amorphous InGaZnO4, O atom (bonded to 2 Ga and 1 Zn; 3.87 Å from the defect) at interstitial H (charge -1; as H on metal; nearest metals Zn at 1.7 Å, Zn at 1.7 Å, Ga at 2.8 Å, Zn at 3.4 Å and Ga at 3.5 Å) by DFT (r2SCAN) (remark: such values missed their lab check; a learned potential made the glass; usually not the lowest form at this charge; includes a lasting rearrangement of the glass) -> quadrupole coupling C_Q of ¹⁷O 5.13 MHz, field-gradient asymmetry η 0.12